First-principles data

LAK on r2SCAN geometries predicts that an H atom (neighbours In at 2.02 Å (which has 5 O), Ga at 2.13 Å (5 O); nearest O at 2.24 and 2.34 Å) with the most spin in its sphere at interstitial H (charge 0; as H on metal; nearest metals In at 2.0 Å, Ga at 2.1 Å, Ga at 2.7 Å, Ga at 2.7 Å and In at 2.8 Å) in non-crystalline InGaZnO4 formed by cooling at 3 kelvin per picosecond (remark: a learned potential made the glass; the structure isn't a minimum in HSE06; this form is never the stable one in HSE06) has an isotropic part of the ¹H hyperfine tensor of 1082 MHz, a principal hyperfine parameter A_ii of ¹H (smallest in magnitude) of 1076 MHz, a ¹H HFCC (intermediate-magnitude principal component) of 1080 MHz and a largest-magnitude principal value of the ¹H hyperfine tensor of 1089 MHz.